First-principles data

Calculations on Cs<sub>2</sub>ClF<sub>2</sub> in I4/mcm with DFT (r2SCAN) yield a calculated least direct gap of 3.39 eV. Calculations on Na<sub>2</sub>LiCuSe<sub>2</sub> in Ibam with DFT (PBE) yield a volume of 19.7 Å³ per atom.